| Crystal | Symmetry | System | Functional | Remark | Result |
|---|---|---|---|---|---|
| Ni2B | P63/mmc | - | HSE06 | - | lowest q = 0 optical phonon frequency ν_opt (minus sign if imaginary) 71.09 cm-1 |
| YAu2Si2 | I4/mmm | - | HSE06 | - | lowest q = 0 optical phonon frequency ν_opt (minus sign if imaginary) 51.26 cm-1 |
| VS | Pnma | +2.25% shear strain between [001] and [100] | PET-OMAD-S (machine-learned potential) | - | lowest q = 0 optical phonon frequency ν_opt (minus sign if imaginary) 147.1 cm-1 |
| V3Se2 | I4/mmm | using the Nb3Se2 cell parameters | rVV10 | - | lowest q = 0 optical phonon frequency ν_opt (minus sign if imaginary) -56.18 cm-1 |
| SrNiF6 | R-3m | -4.5% biaxial strain in the (11-20) plane | PBEsol | - | lowest q = 0 optical phonon frequency ν_opt (minus sign if imaginary) -56.06 cm-1; ⟨ε_∞⟩ 3.465; directionally averaged long-wavelength refractive index 1.861 |
| PbCu2O3 | Cmmm | on the lattice of BaCu2O3 | r2SCAN | doubtful: a control may not isolate what it is meant to, or may not be quite as described | lowest q = 0 optical phonon frequency ν_opt (minus sign if imaginary) -188.4 cm-1 |
| PbSn2ZnS4 | Cm | - | PBEsol | - | lowest q = 0 optical phonon frequency ν_opt (minus sign if imaginary) 48.69 cm-1 |
| Ba2SrPbS4 | P2/m | - | PBEsol | - | lowest q = 0 optical phonon frequency ν_opt (minus sign if imaginary) 41.25 cm-1; ⟨ε_∞⟩ 6.188; directionally averaged long-wavelength refractive index 2.487 |
| ordered CdSe0.8Te0.2 | R3m | - | SevenNet-0 (machine-learned potential) | - | lowest q = 0 optical phonon frequency ν_opt (minus sign if imaginary) 21.52 cm-1 |
| Zr2AlN | R-3m | using the Zr2InN cell parameters | PBEsol | - | lowest q = 0 optical phonon frequency ν_opt (minus sign if imaginary) 131.9 cm-1 |
| CaLiLuIn | F-43m | - | BEEF-vdW | - | lowest q = 0 optical phonon frequency ν_opt (minus sign if imaginary) 97.24 cm-1 |
| ZrTa5 | Cmmm | - | PBEsol | - | lowest q = 0 optical phonon frequency ν_opt (minus sign if imaginary) 80.00 cm-1; e-ph coupling constant 1.389; electron mean free path at room temperature 1.711 nm |